Simulation summary

4H-SiC, neutral carbon vacancy defect (site 2 of 2), under -0.75% of biaxial strain in the (0001) plane, 32-atom cell, C-rich / MACE-MPA-0+D3(BJ) (machine-learned potential) / formation energy 3.21 eV